Simulation summary

NaLi2F3 (space group Cmc21) by HSE06 => calculated least direct gap 8.78 eV, density 2.24 g/cm³, energy above competing phases 22 meV/atom
LiCrO3 (space group Pnma) by r²SCAN+U => formation energy -1.84 eV per atom